{"compound": "interstitial H at the Σ3 (111)[1-10] symmetric tilt grain boundary in RhAl with the CsCl structure", "system": "Γ = 1/0.61 atoms/nm²", "method": "DFT (r2SCAN)", "remark": "not checked against measurements", "segregation energy for the energetically preferred site, interstitial solute in bulk RhAl as reference (negative = stable segregation) [eV]": -0.94}